Calculated properties

InGaPSb in P3m1, (11-20) surface, 6.3 Å film by r²SCAN (remark: doubtful: it includes the strain energy of another functional's geometry) -> γ_surf 0.3 J m-2
orthorhombic FeCo intermetallic in Cmmm, #65, (010) slab, 8.1 Å film by EAM (force field) -> γ_surf 1.8 J m-2